DFT results

formula	system	functional	remark	result
amorphous InGaZnO4 slab, bare before 0.9 HBr per nm² were added	recoil ejection of Br from the surface, single recoil event of 4.507 eV, outermost Br knocked outward at 0° to the surface normal, 2 Br-Zn bonds to the substrate, 1.16 nm² supercell at 0 K	r2SCAN molecular dynamics	the fragment may still share charge with the slab where its flight was stopped; a learned potential made the glass	E⊥(Br) at t = 16.3 fs 3.90 eV; E⊥(Br) at t = 34.3 fs 2.91 eV; E⊥(Br) at t = 53.8 fs 2.09 eV; E⊥(Br) at t = 77.8 fs 1.44 eV; E⊥(Br) at t = 107.8 fs 1.04 eV
initially clean Cu(110) with 11.2 Br atoms added per nm²	recoil ejection of Br from the surface, single recoil event of 4.446 eV, outermost Br knocked outward at 0° to the surface normal, 2 Br-Cu bonds to the substrate, 0.72 nm² supercell at 0 K	r2SCAN molecular dynamics	-	E⊥(Br) at t = 16.46 fs 3.91 eV; E⊥(Br) at t = 35.04 fs 2.90 eV; E⊥(Br) at t = 56.96 fs 1.96 eV; E⊥(Br) at t = 78.82 fs 1.34 eV; E⊥(Br) at t = 110.67 fs 0.84 eV; E⊥(Br) at t = 152.52 fs 0.54 eV